## ZrAl (R-3m, no. 166)
GGA-PBE results
volume: 20 Å³/atom